Simulation summary

r²SCAN ΔSCF on r²SCAN+rVV10 geometries run on (10-10) surface of β-Si3N4 with NH2 and NH coverages of 4.5 and 4.5 nm⁻², surface Si atom (bonded to 3 N, and to O of the adsorbate; 1.8 Å below the adsorbate-free surface's top heavy atom) beside reacted O3 (split into H2NO (with NH2 from the slab, with no bond to the surface) and O2 (on Si)), surface coverage 0.76 nm⁻² (remark: its lab check passed, but had no case like this; other products may be lower) finished: Si 2p3/2 BE (vs. E_vac of the adsorbate-free surface, one-point calibration to experiment) = 105.85 eV, Si 2p3/2 BE shift from the substrate signal = 0.28 eV, initial-state contribution to the Si 2p3/2 core-level shift relative to the substrate peak = 0.26 eV, ΔBE_final(Si 2p3/2) vs. substrate peak = 0.02 eV
r²SCAN ΔSCF on r²SCAN+rVV10 geometries run on dehydrated a-SiO2 surface carrying free OH groups (1.4 per nm²) alongside strained, exposed Si atoms, surface Si atom (bonded to 4 O, and to N of the adsorbate; 1.4 Å below the adsorbate-free surface's top heavy atom) beside intact adsorbed Zr(NEtMe)4, surface coverage 0.69 nm⁻² (remark: its lab check passed, but had no case like this; one small patch, and a learned potential made the glass; the surface is metastable, as it has a lower form; at best metastable, as a reacted form is lower) finished: Si 2p3/2 BE (vs. E_vac of the adsorbate-free surface, one-point calibration to experiment) = 108.73 eV, Si 2p3/2 BE shift from the substrate signal = -0.08 eV, initial-state contribution to the Si 2p3/2 core-level shift relative to the substrate peak = 0.44 eV, ΔBE_final(Si 2p3/2) vs. substrate peak = -0.52 eV
PBEsol ΔSCF on r²SCAN+rVV10 geometries run on La2O3(0001) (hexagonal, hydroxylated, 10.0 OH/nm²), Si atom (in H2ISi; bonded to 2 H and I, and to O of the surface) of reacted SiH2I2 (split into H2ISi (on O) and I (on La)), surface coverage 0.83 nm⁻² (remark: its lab check passed, but had no case like this; one of several forms of this termination; the surface is metastable, as it has a lower form; other products may be lower; a little less sure, as it converged slowly) finished: Si 2p3/2 BE (vs. E_vac of the adsorbate-free surface, one-point calibration to experiment) = 104.88 eV
r²SCAN ΔSCF on r²SCAN+rVV10 geometries run on amorphous HfO2 surface at a coverage of 6.7 OH per nm², Si atom (bonded to 2 F, and to O of the surface) of intact adsorbed SiF2, surface coverage 0.84 nm⁻² (remark: its lab check passed, but had no case like this; one small patch, and a learned potential made the glass) finished: Si 2p3/2 BE (vs. E_vac of the adsorbate-free surface, one-point calibration to experiment) = 106.68 eV
RPBE ΔSCF on r²SCAN+rVV10 geometries run on Ir(111), with a quarter layer of O in fcc hollows (2×2), Si atom (bonded to 3 H and N) of intact adsorbed SiH3(NEt2), coverage 0.98 per nm² (remark: its lab check passed, but had no case like this; at best metastable, as a reacted form is lower) finished: binding energy of the Si 2p3/2 photoemission line (zero at the Fermi level, calibrated using one measured line) = 100.76 eV
HSE06 ΔSCF on r²SCAN+rVV10 geometries run on Si0.5Ge0.5(100), with OH on each dimer's Si and H on its Ge, on alternate sides of the row, surface Si atom (bonded to O and 2 Ge, and to 2 O of the adsorbate; 0.8 Å below the adsorbate-free surface's top heavy atom) beside intact adsorbed RuO4, coverage 0.82 per nm² (remark: its lab check passed, but had no case like this; one random arrangement of the alloy; at best metastable, as a reacted form is lower; a bond of the surface opens) finished: Si 2p3/2 BE (vs. E_vac of the adsorbate-free surface, one-point calibration to experiment) = 105.56 eV, Si 2p3/2 BE shift from the substrate signal = 1.82 eV
r²SCAN ΔSCF on r²SCAN+rVV10 geometries run on bare (0001)-oriented ruthenium surface, Si atom (bonded to 2 C and 2 Cl) of intact adsorbed SiMe2Cl2, surface coverage 0.99 nm⁻² (remark: its lab check passed, but had no case like this; at best metastable, as a reacted form is lower) finished: binding energy of the Si 2p3/2 photoemission line (zero at the Fermi level, calibrated using one measured line) = 102.32 eV
r²SCAN ΔSCF on r²SCAN+rVV10 geometries run on Si-terminated bare CoSi2(111) surface (outermost trilayer Si-Co-Si), surface Si atom (bonded to 3 Co and 3 Si, and to Cl and Mo of the adsorbate; 0.1 Å below the adsorbate-free surface's top heavy atom) beside intact adsorbed MoOCl4, surface coverage 0.91 nm⁻² (remark: its lab check passed, but had no case like this; partly dissociated, with a bond stretched by over 18%; at best metastable, as a reacted form is lower) finished: binding energy of the Si 2p3/2 photoemission line (zero at the Fermi level, calibrated using one measured line) = 99.34 eV, Si 2p3/2 BE shift from the substrate signal = -0.05 eV, initial-state contribution to the Si 2p3/2 core-level shift relative to the substrate peak = 0.05 eV, ΔBE_final(Si 2p3/2) vs. substrate peak = -0.10 eV
r²SCAN ΔSCF on r²SCAN+rVV10 geometries run on Si(100)-(2×1), with one NH2 and one H on each dimer, and every NH2 on the same side of the row, surface Si atom (bonded to H and 2 Si, and to C of the adsorbate; 1.6 Å below the adsorbate-free surface's top heavy atom) beside reacted HCOOH (inserted into a surface Si-Si bond), coverage 0.85 per nm² (remark: other products may be lower) finished: Si 2p3/2 BE (vs. E_vac of the adsorbate-free surface, one-point calibration to experiment) = 103.84 eV, Si 2p3/2 BE shift from the substrate signal = 0.59 eV, initial-state contribution to the Si 2p3/2 core-level shift relative to the substrate peak = 0.13 eV, ΔBE_final(Si 2p3/2) vs. substrate peak = 0.46 eV
HSE06 ΔSCF on r²SCAN+rVV10 geometries run on bare monoclinic ZrO2(-111), Si atom (in C2H6ClSi; bonded to 2 C and Cl, and to O of the surface) of reacted SiMe2Cl2 (split into C2H6ClSi (on O and Zr) and Cl (on Zr)), coverage 0.75 per nm² (remark: its lab check passed, but had no case like this; other products may be lower) finished: Si 2p3/2 BE (vs. E_vac of the adsorbate-free surface, one-point calibration to experiment) = 107.08 eV
r²SCAN ΔSCF on r²SCAN+rVV10 geometries run on bare C54-TiSi2(001), surface Si atom (bonded to H, Si and 4 Ti; level with the adsorbate-free surface's top heavy atom) beside reacted H2Se (split into HSe (on Si and Ti) and H (on Si and Ti)), coverage 0.64 per nm² (remark: its lab check passed, but had no case like this; the thin slab distorts; the surface is metastable, as it has a lower form; other products may be lower) finished: binding energy of the Si 2p3/2 photoemission line (zero at the Fermi level, calibrated using one measured line) = 99.50 eV, Si 2p3/2 BE shift from the substrate signal = 0.53 eV, initial-state contribution to the Si 2p3/2 core-level shift relative to the substrate peak = 0.63 eV, ΔBE_final(Si 2p3/2) vs. substrate peak = -0.10 eV
PBEsol ΔSCF on r²SCAN+rVV10 geometries run on Al2O3 (amorphous, 7.2 surface F per nm²), Si atom (bonded to H and 3 Cl) of intact adsorbed SiHCl3, surface coverage 0.90 nm⁻² (remark: its lab check passed, but had no case like this; one small patch, and a learned potential made the glass; the surface is metastable, as it has a lower form; at best metastable, as a reacted form is lower) finished: Si 2p3/2 BE (vs. E_vac of the adsorbate-free surface, one-point calibration to experiment) = 109.42 eV
r²SCAN ΔSCF on r²SCAN+rVV10 geometries run on bare (110)-oriented tantalum surface, Si atom (in C6H18N3Si; bonded to 3 N, and to Ta of the surface) of reacted SiH(NMe2)3 (split into C6H18N3Si (on Ta) and H (on Ta)), surface coverage 0.81 nm⁻² (remark: its lab check passed, but had no case like this; other products may be lower) finished: binding energy of the Si 2p3/2 photoemission line (zero at the Fermi level, calibrated using one measured line) = 100.67 eV
PBEsol ΔSCF on r²SCAN+rVV10 geometries run on clean GaAs(110) surface, Si atom (in Cl2HSi; bonded to H and 2 Cl, and to As of the surface) of reacted SiHCl3 (split into Cl2HSi (on As) and Cl (on Ga)), surface coverage 0.74 nm⁻² (remark: its lab check passed, but had no case like this; other products may be lower) finished: Si 2p3/2 BE (vs. E_vac of the adsorbate-free surface, one-point calibration to experiment) = 106.84 eV
RPBE ΔSCF on r²SCAN+rVV10 geometries run on bare Pnma-NiSi(010) (shortest cell edge along b), surface Si atom (bonded to 4 Ni and Si, and to N of the adsorbate; 0.2 Å above the adsorbate-free surface's top heavy atom) beside intact adsorbed SiMe3(NHSiMe3), surface coverage 0.44 nm⁻² (remark: its lab check passed, but had no case like this; the thin slab distorts; the surface is metastable, as it has a lower form; at best metastable, as a reacted form is lower) finished: binding energy of the Si 2p3/2 photoemission line (zero at the Fermi level, calibrated using one measured line) = 100.03 eV, Si 2p3/2 BE shift from the substrate signal = 0.35 eV
RPBE ΔSCF on r²SCAN+rVV10 geometries run on bare (110)-oriented molybdenum surface, Si atom (bonded to 2 F, and to 3 Mo of the surface) of intact adsorbed SiF2, surface coverage 0.89 nm⁻² (remark: its lab check passed, but had no case like this) finished: binding energy of the Si 2p3/2 photoemission line (zero at the Fermi level, calibrated using one measured line) = 100.46 eV
PBEsol ΔSCF on r²SCAN+rVV10 geometries run on clean TiN(100) surface, Si atom (in SiH3; bonded to 3 H, and to N of the surface) of the adsorbed product of the step Si2H6 → SiH3* + SiH3*, surface coverage 0.86 nm⁻² (remark: its lab check passed, but had no case like this; the product may have lower forms) finished: binding energy of the Si 2p3/2 photoemission line (zero at the Fermi level, calibrated using one measured line) = 101.62 eV
r²SCAN ΔSCF on r²SCAN+rVV10 geometries run on clean InP(110) surface, Si atom (in H2ISi; bonded to 2 H and I, and to P of the surface) of reacted SiH2I2 (split into H2ISi (on In and P) and I (on In)), surface coverage 0.68 nm⁻² (remark: its lab check passed, but had no case like this; other products may be lower) finished: Si 2p3/2 BE (vs. E_vac of the adsorbate-free surface, one-point calibration to experiment) = 106.25 eV